First-principles data

Cd4SeSTe2 (I-4)
functional: N12-SX
remark: doubtful: it includes the strain energy of another functional's geometry
energy of mixing from Cd2SeTe and Cd2STe in the I-42d structure: 0.651 meV/atom